Computed values

DFT (PBEsol) run on RuNi, thin film exposing the (110) face, ~9 Å thick ({100} of the parent cubic lattice) finished: work function = 4.97 eV